Simulation summary

Within rev-vdW-DF2, C-covered C54-TiSi2(111) surface with Si termination (atomic C adlayer) (1.36 nm² cell) (remark: not checked against measurements; the surface itself rearranges; at best metastable in rev-vdW-DF2; lies above a mixture of thinner and denser layers in rev-vdW-DF2) is found to have a mean formation energy per adsorbate (11.0 per nm², against CH4(g) and H2(g)) of 2.06 eV.

the molybdenum (321) surface with adsorbed HCOO (1.11 nm² cell) was studied in r2SCAN+rVV10//rev-vdW-DF2, where its mean formation energy per adsorbate (0.9 per nm², against H2O(g), CH4(g) and H2(g)) equals -0.39 eV, its mean formation energy per adsorbate (2.7 per nm², against H2O(g), CH4(g) and H2(g)) equals -0.45 eV, its mean formation energy per adsorbate (3.6 per nm², against H2O(g), CH4(g) and H2(g)) equals -0.37 eV, its mean formation energy per adsorbate (5.4 per nm², against H2O(g), CH4(g) and H2(g)) equals -0.11 eV, its mean formation energy per adsorbate (8.1 per nm², against H2O(g), CH4(g) and H2(g)) equals 0.21 eV and its mean formation energy per adsorbate (9.0 per nm², against H2O(g), CH4(g) and H2(g)) equals 0.40 eV.